{"compound": "MgCdZn2Te4", "space_group": "I-4", "method": "HSE06 hybrid DFT", "calculated smallest direct gap [eV]": 2.32}
{"compound": "GdHf3Ti7PO24", "space_group": "P1, #1", "method": "HSE06 hybrid DFT", "calculated smallest direct gap [eV]": 4.81}
{"compound": "ordered CaHf0.5Zr0.5O3", "space_group": "P21/c, #14", "method": "HSE06 hybrid DFT", "calculated smallest direct gap [eV]": 5.88, "density ρ [g/cm³]": 5.79, "decomposition energy ΔEd (compound minus competing phases) [meV atom⁻¹]": 0}
{"compound": "Y3NbO7", "space_group": "Imma, #74", "method": "HSE06 hybrid DFT", "calculated smallest direct gap [eV]": 4.33}
{"compound": "BiScO4", "space_group": "P-1, #2", "method": "HSE06 hybrid DFT", "calculated smallest direct gap [eV]": 2.13}
{"compound": "BTe", "space_group": "C2/m, #12", "method": "HSE06+D3", "calculated smallest direct gap [eV]": 2.06, "calculated energy gap including spin-orbit interaction [eV]": 1.79, "density ρ [g/cm³]": 5.83, "decomposition energy ΔEd (compound minus competing phases) [meV atom⁻¹]": 104}
{"compound": "InGa2As3", "space_group": "Cmc21, #36", "method": "HSE06 hybrid DFT", "calculated smallest direct gap [eV]": 1.07, "calculated energy gap including spin-orbit interaction [eV]": 0.95}
{"compound": "CsTlMgSnO4", "space_group": "P4/nmm, #129", "method": "HSE06 hybrid DFT", "calculated smallest direct gap [eV]": 2.31, "density ρ [g/cm³]": 6.57, "decomposition energy ΔEd (compound minus competing phases) [meV atom⁻¹]": 204}
{"compound": "Cs2Mg2PtTiSb2O12", "space_group": "P312", "method": "HSE06 hybrid DFT", "calculated smallest direct gap [eV]": 3.85}
{"compound": "NiCoCrNbO6", "space_group": "R3, #146", "method": "HSE06 hybrid DFT", "calculated smallest direct gap [eV]": 3.43, "calculated energy gap including spin-orbit interaction [eV]": 3.32}
{"compound": "ZnBe3Te4", "space_group": "I-42m, #121", "method": "HSE06 hybrid DFT", "calculated smallest direct gap [eV]": 2.75, "calculated energy gap including spin-orbit interaction [eV]": 2.44}
{"compound": "ordered Mg0.25Hg0.5Cd0.25Se", "space_group": "I-42m, #121", "method": "r2SCAN+rVV10", "calculated smallest direct gap [eV]": 0.64}
{"compound": "NaBe4P3", "space_group": "Cmcm, #63", "method": "HSE06 hybrid DFT", "calculated smallest direct gap [eV]": 2.01}
{"compound": "Li2PbSiO4", "space_group": "I-42m", "method": "HSE06 hybrid DFT", "calculated smallest direct gap [eV]": 4.56, "calculated energy gap including spin-orbit interaction [eV]": 3.76}
{"compound": "PtV2O6", "space_group": "P-1, #2", "method": "r2SCAN meta-GGA", "calculated smallest direct gap [eV]": 1.21}
{"compound": "CrB2O6", "space_group": "Pnma", "method": "r2SCAN meta-GGA", "calculated smallest direct gap [eV]": 3.02}